First-principles data

compound & symmetry & functional & result \\
\hline
Zr3SnO & Cmcm & Eliashberg theory (on r²SCAN's linear response, with PBEsol's spin-orbit correction) & coherence length without defects 84.1 nm; product of λ and the phonons' mean square energy in r2SCAN, with any correction for spin-orbit coupling 334 meV²; logarithmic mean energy of the phonons that couple in r2SCAN, with any correction for spin-orbit coupling 17.2 meV \\
CuCd2GaTe4 & I-42m & r²SCAN & density 5.80 g/cm³; energy above competing phases 25 meV/atom; cohesive energy 2.68 eV/atom \\